{"formula": "Ba2ZnGa", "sg": "P21/m", "case": "interstitial Ne", "xc": "DFT-r2SCAN", "E_bind (single Ne interstitial) [eV]": -0.84, "effective volume of one added neon atom [Å³]": 16.8, "net cell magnetic moment change ΔM for one added Ne atom [μB]": 0.23}